B2 Ba1 O7 Sb2 (R32, no. 155), p-type transport | r²SCAN + SOC | Seebeck coefficient at room temperature and a carrier concentration of 1e+18 cm⁻³: 520 μV/K | Seebeck coefficient at room temperature and a carrier concentration of 1e+19 cm⁻³: 324 μV/K | Seebeck coefficient at room temperature and a carrier concentration of 1e+20 cm⁻³: 145 μV/K | Seebeck coefficient at room temperature and a carrier concentration of 1e+21 cm⁻³: 35 μV/K
SrB2O4 (P21/c), electrons | HSE06 + SOC | Seebeck coefficient at room temperature and a carrier concentration of 1e+18 cm⁻³: -457 μV/K | Seebeck coefficient at room temperature and a carrier concentration of 1e+19 cm⁻³: -266 μV/K | Seebeck coefficient at room temperature and a carrier concentration of 1e+20 cm⁻³: -128 μV/K | Seebeck coefficient at room temperature and a carrier concentration of 1e+21 cm⁻³: -55 μV/K
Cs1 Ga7 (R-3m, no. 166), electrons in the conduction band | HSE06 + SOC | Seebeck coefficient at room temperature and a carrier concentration of 1e+18 cm⁻³: -31 μV/K | Seebeck coefficient at room temperature and a carrier concentration of 1e+19 cm⁻³: -31 μV/K | Seebeck coefficient at room temperature and a carrier concentration of 1e+20 cm⁻³: -29 μV/K | Seebeck coefficient at room temperature and a carrier concentration of 1e+21 cm⁻³: -11 μV/K
Cd5Te4S (R3m), electrons | HSE06 + SOC | Seebeck coefficient at room temperature and a carrier concentration of 1e+18 cm⁻³: -233 μV/K | Seebeck coefficient at room temperature and a carrier concentration of 1e+19 cm⁻³: -84 μV/K | Seebeck coefficient at room temperature and a carrier concentration of 1e+20 cm⁻³: -22 μV/K
F6 Pd1 Zn1 (R-3, no. 148), p-type transport | r²SCAN + SOC | Seebeck coefficient at room temperature and a carrier concentration of 1e+18 cm⁻³: 755 μV/K | Seebeck coefficient at room temperature and a carrier concentration of 1e+19 cm⁻³: 557 μV/K | Seebeck coefficient at room temperature and a carrier concentration of 1e+20 cm⁻³: 360 μV/K | Seebeck coefficient at room temperature and a carrier concentration of 1e+21 cm⁻³: 171 μV/K
Bi4Ti3O12 (I4/mmm), holes | r²SCAN + SOC | Seebeck coefficient at room temperature and a carrier concentration of 1e+18 cm⁻³: 533 μV/K | Seebeck coefficient at room temperature and a carrier concentration of 1e+19 cm⁻³: 334 μV/K | Seebeck coefficient at room temperature and a carrier concentration of 1e+20 cm⁻³: 138 μV/K | Seebeck coefficient at room temperature and a carrier concentration of 1e+21 cm⁻³: 13 μV/K
LiGeNbO5 (Pnma), holes | HSE06 + SOC | Seebeck coefficient at room temperature and a carrier concentration of 1e+18 cm⁻³: 681 μV/K | Seebeck coefficient at room temperature and a carrier concentration of 1e+19 cm⁻³: 483 μV/K | Seebeck coefficient at room temperature and a carrier concentration of 1e+20 cm⁻³: 288 μV/K | Seebeck coefficient at room temperature and a carrier concentration of 1e+21 cm⁻³: 114 μV/K
cinnabar-type mercury selenide (P3221, no. 154), electrons in the conduction band | r²SCAN + SOC (remark: The undoped crystal's own electrons and holes change the coefficient by 10 μV/K or more up to 10¹⁸ per cm³ at 900 K, and the second set's often at heavier doping and lower temperature too. Those values hang on the gap, and on giving electrons and holes the same relaxation time. r2SCAN usually makes a gap too narrow. HSE06 gives these bands a gap of 1.40 eV) | Seebeck coefficient at room temperature and a carrier concentration of 1e+18 cm⁻³: -422 μV/K | Seebeck coefficient at room temperature and a carrier concentration of 1e+19 cm⁻³: -227 μV/K | Seebeck coefficient at room temperature and a carrier concentration of 1e+20 cm⁻³: -64 μV/K
Mg2Te3O8 (C2/c), holes | r²SCAN + SOC | Seebeck coefficient at room temperature and a carrier concentration of 1e+18 cm⁻³: 658 μV/K | Seebeck coefficient at room temperature and a carrier concentration of 1e+19 cm⁻³: 460 μV/K | Seebeck coefficient at room temperature and a carrier concentration of 1e+20 cm⁻³: 266 μV/K | Seebeck coefficient at room temperature and a carrier concentration of 1e+21 cm⁻³: 91 μV/K
barium azide (P21/m, no. 11), p-type transport | HSE06 + SOC | Seebeck coefficient at room temperature and a carrier concentration of 1e+18 cm⁻³: 676 μV/K | Seebeck coefficient at room temperature and a carrier concentration of 1e+19 cm⁻³: 478 μV/K | Seebeck coefficient at room temperature and a carrier concentration of 1e+20 cm⁻³: 282 μV/K | Seebeck coefficient at room temperature and a carrier concentration of 1e+21 cm⁻³: 116 μV/K
Ca1 N1 P1 Sr2 (P4/mmm, no. 123), electrons in the conduction band | r²SCAN + SOC (remark: The undoped crystal's own electrons and holes change the coefficient by 10 μV/K or more up to 10¹⁸ per cm³ at 900 K, and the second set's often at heavier doping and lower temperature too. Those values hang on the gap, and on giving electrons and holes the same relaxation time. r2SCAN usually makes a gap too narrow. HSE06 gives these bands a gap of 1.06 eV) | Seebeck coefficient at room temperature and a carrier concentration of 1e+18 cm⁻³: -318 μV/K | Seebeck coefficient at room temperature and a carrier concentration of 1e+19 cm⁻³: -143 μV/K | Seebeck coefficient at room temperature and a carrier concentration of 1e+20 cm⁻³: -53 μV/K
Ca2ZnGe2O7 (P-421m), holes | HSE06 + SOC | Seebeck coefficient at room temperature and a carrier concentration of 1e+18 cm⁻³: 716 μV/K | Seebeck coefficient at room temperature and a carrier concentration of 1e+19 cm⁻³: 517 μV/K | Seebeck coefficient at room temperature and a carrier concentration of 1e+20 cm⁻³: 321 μV/K | Seebeck coefficient at room temperature and a carrier concentration of 1e+21 cm⁻³: 134 μV/K